Calculated properties

rock-salt InTe
functional: r2SCAN+rVV10, from the optical spectrum
intraband plasma energy ħω_p: 6.73 eV

TcAlGe (I4mm)
functional: r2SCAN meta-GGA
bulk modulus K: 189 GPa

HgCdZn (I4mm)
functional: r2SCAN meta-GGA
density: 10.24 g cm⁻³
E_hull (compound itself excluded from the hull): 79 meV per atom
E_coh: 0.92 eV/atom
electronic DOS g(E_F): 0.28 per eV per atom

Pd5Ag2Au5 (P-4m2), spin-orbit: if heavy
functional: the Boltzmann equation for a metal (r2SCAN, scaled by Ziman's formula, with PBEsol's spin-orbit correction)
ρ_ph(77 K) from Ziman's formula (r2SCAN, with any SOC correction): 0.74 μΩ·cm

wurtzite MgS, bands: hse06, direction: fastest, kelvin: 600, field: 100, length: 50, height: 1.75
functional: ensemble Monte Carlo (on r2SCAN's valleys corrected by HSE06, with an input set by hand)
remark: with an input chosen by hand
maximum of the electron velocity–field curve at 600 K: 1.37 10⁷ cm/s
field strength at which the electron drift velocity rises to 90% of its maximum (T = 600 K): 180 kV/cm
field E_p at the maximum of the 600 K electron velocity-field curve: 240 kV/cm
relative decrease in electron velocity between the peak-velocity field and twice that field at 600 K: 32 %
drift velocity of electrons at 600 K in an electric field of 100 kV/cm: 0.73 10⁷ cm/s
average electron energy at 100 kV/cm and 600 K: 0.106 eV

stannite Cu2BeSnS4
functional: HSE06 hybrid DFT
calculated band gap E_g: 1.16 eV

InTh3N5 (P4/ncc)
functional: r2SCANh, of the electrons alone, at long wavelengths
double refraction: 0.050
optical index n: 2.729

(021)-oriented Sn3Ge5Si2O20 surface (P2)
functional: r2SCAN meta-GGA
surface energy σ: 1.42 J m⁻²

TaNbWMo (F-43m), spin-orbit: if heavy
functional: the bands' velocities (r2SCAN, with PBEsol's spin-orbit correction)
plasma frequency ω_p (r²SCAN, with any spin-orbit correction): 7.80 eV

ZrRuPo (F-43m)
functional: HSE06 hybrid DFT
calculated band gap E_g: 0.49 eV

InGaVO4 (Imma)
functional: r2SCAN meta-GGA
G-modulus: 68 GPa
Young's modulus: 182 GPa

TaVO5 (Cc)
functional: r2SCAN+U
density: 6.61 g cm⁻³
E_hull (compound itself excluded from the hull): 78 meV per atom

YCu3Be2 (P6/mmm)
functional: r2SCAN meta-GGA
ΔE_f: -0.19 eV/atom

Ir2InSb (P-6m2)
functional: r2SCAN meta-GGA
ΔE_f: -0.18 eV/atom

ScAsTe (Pnma)
functional: HSE06 hybrid DFT
calculated band gap E_g: 0.51 eV

CuAl4As3Te2 (I-4m2), temperature: 300
functional: r2SCAN meta-GGA
r2SCAN-BTE phonon thermal conductivity at 300 K, maximised over all directions: 18.92 W/(m·K)
mean κ_lat at 300 K with no phonon–isotope scattering (r2SCAN phonon BTE): 15.42 W/(m·K)
fractional four-phonon contribution to the inverse lifetime of heat-carrying phonons at 300 K from Boltzmann transport theory at the r2SCAN level: 17.3 %
MFP below which phonons contribute 50% of κ_lat at 300 K (r²SCAN, BTE): 79.0 nm
lattice thermal conductivity κ_a at 300 K from r2SCAN BTE calculations: 18.92 W/(m·K)
component of the lattice thermal conductivity tensor along b at 300 K (DFT-r2SCAN, BTE): 18.92 W/(m·K)